DFT results

Ta_i in β-trisilicon tetranitride (P63/m, No. 176) (charge +1, spin 1, about S6 symmetry, nucleus: Ta with 6 N at 2.40 to 2.41 Å, part of the defect and with the most spin) was studied in DFT-HSE06 (remark: transition-metal guests' couplings missed their lab check; much of the isotropic part may be the PAW potential's error; the PAW potential made test molecules' isotropic parts too large; the orbital term is left out, and may be large; the isotropic part lacks core polarization; in a test radical the isotropic part was over 25% off the all-electron value), where its smallest-magnitude principal value of the ¹⁸¹Ta hyperfine coupling tensor equals 620 MHz, its ¹⁸¹Ta principal hyperfine constant of second-largest magnitude equals 622 MHz and its ¹⁸¹Ta hyperfine tensor principal value of largest magnitude equals 622 MHz.